Simulation summary

Calculations on Zr vacancy in HfZrO4 (P21) (in the growth that favours it most) with r2SCAN with HSE06 band edges yield a formation energy with Fermi level in mid gap of 2.03 eV.
Calculations on Cl on O's site in BaMo3O10 (P21/c) (site 4e at 0.43 0.64 0.92, in the growth that favours it most) with r2SCAN with HSE06 band edges (remark: further charges may be stable) yield a formation energy with Fermi level in mid gap of 0.51 eV.
With r2SCAN with HSE06 band edges, we obtain for N_O in WBaO₄ (P2₁/c, No. 14) (site 4e, (x, y, z) = (0.22, 0.73, 0.55), μ limit with the lowest defect E_form) a formation energy with Fermi level in mid gap of 2.20 eV.
Calculations on Al_Pb in PbNa₄O₄ (P1̄, No. 2) (growth conditions giving the lowest defect formation energy) with r2SCAN with HSE06 band edges yield a formation energy with Fermi level in mid gap of 0.68 eV.
Calculations on O on N's site in Zr2N2Se (P63/mmc) (in the growth that favours it most) with r2SCAN with HSE06 band edges (remark: further charges may be stable; Its formation energy is below zero at every Fermi level, so either the crystal takes up this defect in bulk, or a competing phase that would limit it isn't listed) yield a formation energy with Fermi level in mid gap of -0.74 eV.
Calculations on Be_B in Ba₂BO₃Br (P3̄m1, No. 164) (growth conditions giving the lowest defect formation energy) with r2SCAN with HSE06 band edges (remark: further charges may be stable) yield a formation energy with Fermi level in mid gap of -0.12 eV.
Calculations on Sn on Hf's site in Sr4Hf3SnO12 (P-1) (site 1a at 0 0 0, in the growth that favours it most) with r2SCAN with HSE06 band edges (remark: further charges may be stable) yield a formation energy with Fermi level in mid gap of 0.00 eV.
Calculations on Nb_Y in fergusonite NbYO₄ (C2/c, No. 15) (growth conditions giving the lowest defect formation energy) with r2SCAN with HSE06 band edges (remark: further charges may be stable) yield a formation energy with Fermi level in mid gap of -0.92 eV.
Calculations on Cl on O's site in Sr6ZrO8 (Fm-3m) (site 24e at 0.21 0 0, in the growth that favours it most) with r2SCAN with HSE06 band edges (remark: further charges may be stable) yield a formation energy with Fermi level in mid gap of -0.66 eV.
Calculations on interstitial H in Ba3SrZn2W2O12 (R3m) (in the growth that favours it most) with r2SCAN with HSE06 band edges (remark: further charges may be stable) yield a formation energy with Fermi level in mid gap of 0.49 eV.
Calculations on Mn_Cu in chalcopyrite GaCuSe₂ (I4̄2d, No. 122) (growth conditions giving the lowest defect formation energy) with r2SCAN with HSE06 band edges (remark: further charges may be stable) yield a formation energy with Fermi level in mid gap of 0.36 eV.
Calculations on W_V in αII-VO₅P (growth conditions giving the lowest defect formation energy) with r2SCAN+rVV10 with HSE06 band edges (remark: further charges may be stable) yield a formation energy with Fermi level in mid gap of -0.43 eV.
Calculations on Al on Zn's site in CaZn(CO3)2 (R-3) (in the growth that favours it most) with r2SCAN with HSE06 band edges (remark: further charges may be stable) yield a formation energy with Fermi level in mid gap of 0.41 eV.
Calculations on O on F's site in Mg3(BO3)F3 (P63/m) (in the growth that favours it most) with r2SCAN with HSE06 band edges yield a formation energy with Fermi level in mid gap of 1.24 eV.
Calculations on interstitial Ba in BaSr2O3 (Immm) (in the growth that favours it most) with r2SCAN with HSE06 band edges yield a formation energy with Fermi level in mid gap of 3.13 eV.
With r2SCAN with HSE06 band edges, we obtain for Si_Al in 3R-AlAgO₂ (chemical potential limit: equilibrium with host decomposition phases) (remark: further charges may be stable) a formation energy with Fermi level in mid gap of 1.12 eV.